Calculated properties

Task: estimate the harmonic transition-state theory on optB88-vdW//rev-vdW-DF2 result for *Al(CH3)Cl → *Al(CH3) + *Cl over Rh(111) (remark: the same calculation in rev-vdW-DF2 missed its lab check on barriers; the saddle is mainly another motion than the bond's breaking).
Answer: log10 of the rate constant of the forward reaction in s⁻¹ at 200 °C 10.6, log10 of the rate constant of the forward reaction in s⁻¹ at 300 °C 10.9, log10 of the rate constant of the forward reaction in s⁻¹ at 400 °C 11.1 and log10(k_rev/s⁻¹) at 300 °C, per site at unit coverages 10.2

Q: What does optB88-vdW//rev-vdW-DF2 give for SiF3N(CH3)2* on Si-terminated Mo3Si(110) (remark: the same calculation in rev-vdW-DF2 missed its lab check on binding energies)?
A: The adsorption free energy in the harmonic approximation at 200 °C and 10 Pa is 0.64 eV, the adsorption free energy in the harmonic approximation at 300 °C and 10 Pa is 0.90 eV and the adsorption free energy in the harmonic approximation at 400 °C and 10 Pa is 1.16 eV.

Q: What does DFT-HSE06 give for vacant O site in low-density amorphous InGaZnO4 (mass density 4.75 g/cm³) (168-atom supercell, sample 8, EF at the CBM, referenced to ½O2) (remark: a learned potential made the glass; not checked against measurements; corrected for the glass's own relaxation; a lower path may be missing)?
A: The formation energy of the most stable site plus percolation barrier for migration, charge +2 is 4.23 eV.

Task: estimate the CCSD(T)//ωB97X-D3(BJ) result for gas-phase SnH3⁺ production via e⁻ + SnH3(OH) → SnH3⁺ + OH + 2e⁻ (remark: not checked against measurements).
Answer: thermodynamic energy threshold E_thr at 0 K 11.51 eV